CNb$_2$Si (P6$_3$/mmc, no. 194) / DFT-r2SCAN / mean atomic volume 13.9 A^3/atom